Computed values

* amorphous HfO2 with 6.7 OH per nm², F atom (bonded to S; F-S 1.57 Å; one of 2 alike) of intact adsorbed SF4, coverage 0.84 per nm²: r2SCAN on r2SCAN+rVV10 geometries (remark: one small patch, and a learned potential made the glass; less sure, as electrons probably drifted into a level that the hole pulls down) Bader charge of F (with the core hole, counting its charge) 0.04 e, adsorbate's gain of Bader electrons with the core hole (which overstates the charge transfer) 0.35